rev-vdW-DF2 predicts that the reaction Rh(MeCp)* + H* → Rh* + MeCpH* on Rh(100) (MeCpH: 1-methylcyclopentadiene) (remark: the saddle is only one stage's, and another may be higher; the barrier may be far too high, as the path may not begin at the reactant's lowest pose; DFT didn't follow the whole path) has a Rh–C distance in the transition state, breaking bond of 2.23 Å, a TS C···H distance (bond formation) of 1.50 Å, a transition-state imaginary-mode wavenumber with immobile slab atoms, sign dropped of 771 cm^-1, a net charge on the adsorbate at the saddle point (Bader partitioning) of -0.12 e and a zero-point energy correction to the forward activation energy of 0.00 eV.